First-principles data

Formula	Space group	System	Functional	Remark	Result	measured
Cr3Si-type Nb3Al	-	substitutional Re impurity at the Nb site, 1 in 24	HISS	doubtful: the cell isn't fully relaxed	density of states within about 0.4 eV of the Fermi level 0.778 states/eV per atom	-
trigonal BaRhTeO6	P312	-	PBEsol	without LO-TO splitting	top optical phonon 645 cm⁻¹	-
rhombohedral La2S3	R-3c	-	PBEsol	-	bulk modulus 58 GPa	-
monoclinic InAlCl6	C2	isolated sheet, 2 layers	HSE06+D3	-	cleavage energy 0.14 J/m²	-
orthorhombic Ba5Ag2Sn	Fmmm	substitutional Zn impurity at the Ag site, 1 in 8	r2SCAN	-	lattice constant a 12.80 Å; lattice constant b 12.78 Å; lattice constant c 16.10 Å; mean distance from the doped site to its nearest neighbour 2.712 Å; change in volume per atom 0.057 %	-
tetragonal Fe7Co	I4/mmm	(100) slab, 9.9 Å film	MACE-MPA-0 (machine-learned potential)	-	surface energy 2.45 J/m²	-
hexagonal UPdSn	P6_3/mmc	(10-10) slab, 12.8 Å film	r2SCAN	-	net moment 0.98 μB per atom	-
tetragonal Pt3Zn2	P4/mmm	-	MACE-MPA-0 (machine-learned potential)	-	volume 14.8 Å³ per atom	-
tetragonal Sn2TiO4	P4_2/mbc	substitutional Zr impurity at the Sn site, 1 in 8	r2SCAN	-	lattice constant a 8.440 Å; lattice constant c 5.951 Å; mean distance from the doped site to its 3 nearest neighbours 1.966 Å; change in volume per atom -1.796 %	-
monoclinic Cu2InSi	P2_1/m	-	MACE-MPA-0 (machine-learned potential)	without LO-TO splitting	top optical phonon 304 cm⁻¹	-
c-Hf3N4	-	substitutional Ba impurity at the Hf site, 1 in 12	DD-RSH-CAM	-	computed widest gap near the Fermi level 2.332 eV; computed gap between filled and empty levels 2.332 eV	undoped Hf3N4 (cubic Th3P4 type, I-43d): band gap = 1.8 eV (nearly direct; spectroscopy combined with theory, soft X-ray spectroscopy)
SrAg2Zn2	P4/nmm	(100) surface, 8.9 Å film	HSE06	doubtful	density of states within about 0.2 eV of the Fermi level 0.407 states/eV per atom	-
Au8AgIn2	Immm	neutral Ag interstitial, 33-atom cell	r2SCAN	-	density of states within about 0.4 eV of the Fermi level 0.298 states/eV per atom	-
Ru2GeSi	Fm-3m	(110) surface, 6.3 Å film	r2SCAN	-	surface energy 1.51 J/m²	-
tetragonal SrRuPF	P4/nmm	(101) slab, 14.5 Å film	PBEsol	-	density of states within about 0.2 eV of the Fermi level 0.283 states/eV per atom	-
tetragonal U2PtC2	I4/mmm	(110) slab, 4.9 Å film	MVS	-	work function 2.52 eV	-
orthorhombic Ta3Nb2Fe	Cmmm	neutral Ta-on-Nb antisite defect, 24-atom cell	r2SCAN	-	density of states within about 0.4 eV of the Fermi level 1.034 states/eV per atom; spin polarisation near the Fermi level 7.14 %; largest spin moment on one atom 1.885 μB	-
orthorhombic SrPd2Bi	Pmmn	-	vdW-DF-C09	-	density of states within about 0.4 eV of the Fermi level 0.491 states/eV per atom	-
orthorhombic NaIO3	Pnma	(100) slab, 9.6 Å film	r2SCAN	-	surface energy 0.36 J/m²	-
tetragonal Mg2LaPd2	I4/mmm	(100) slab, 4.1 Å film	r2SCAN	-	work function 3.40 eV	-
cubic MgO2	Pa-3	substitutional Zr impurity at the Mg site, 1 in 8	vdW-DF-cx	doubtful: it includes the strain energy of another functional's geometry	substitution energy -2.48 eV	-
monoclinic W2Mo3S6Se4	Cm	isolated sheet, 2 layers	HSE06+D3(BJ)	-	electron affinity 3.93 eV	-
orthorhombic Pb4Si4Ge5C3	Imm2	-	PBEsol	-	density of states within about 0.4 eV of the Fermi level 0.316 states/eV per atom	-
orthorhombic Y5Ge3	Fmmm	neutral vacant Ge site (9-fold site), 32-atom cell	r2SCAN	-	density of states within about 0.4 eV of the Fermi level 0.939 states/eV per atom	-